Computed values

SrMnPdAs2 [I-4m2], (100) surface plane, thickness t = 4.2 Å; HSEsol (remark: doubtful: this k-mesh is coarse for a metal); electron work function: 4.83 eV
CaMgAuAl [C2/m], (001) surface plane, thickness t = 15.1 Å; r²SCAN; electron work function: 3.31 eV
CoPt2Ni3 [Cm], (010) surface plane, thickness t = 3.9 Å; PBEsol; electron work function: 4.94 eV
CdAt2, neutral Cd vacancy (V_{Cd}) in a sheet, 36 atoms/cell; r²SCAN; electron work function: 6.11 eV
Ba2LaAg6 [P6/mmm], (10-10) surface plane, thickness t = 7.2 Å; HSE06; electron work function: 2.79 eV
Ta6Nb, (100) film, about 10 Å thick ({210} on the underlying cubic axes), with Hf for the outermost Ta; PBEsol; electron work function: 3.75 eV
ZrTi2Se6 [C2/m], sheet, 1 layer thick; LDA (remark: doubtful); electron work function: 5.56 eV
WRhPt [Imm2], (010) surface, 9.7 Å film; HSE12s; electron work function: 4.84 eV
RuCoGaGe [F-43m], (110) surface, 4.2 Å film; r²SCAN; electron work function: 4.66 eV
LaNiCuSi2 [P4/nmm], (100) surface, 4.1 Å film; LDA; electron work function: 3.08 eV
Hf3Te2 [I4/mmm], sheet, 2 ML; rVV10; electron work function: 4.17 eV
SrNi4P2 [P4_2/mnm], (001) surface plane, thickness t = 7.0 Å; r2SCAN+rVV10; electron work function: 3.58 eV
MgScCu2, (10-10) film, ≈11-Å-thick layer, indices in the ordered crystal's lattice basis; r²SCAN; electron work function: 3.72 eV
Mg4Au5Al [P4/mmm], (101) surface, 12.7 Å film; r2SCAN+D3(BJ)-ATM; electron work function: 3.89 eV
Ni5Ga2Sb [I4/mmm], (100) surface plane, thickness t = 3.7 Å; HSE06; electron work function: 4.49 eV
Sr2CuGe2 [C2/m], (010) surface plane, thickness t = 8.7 Å; PBEsol; electron work function: 2.91 eV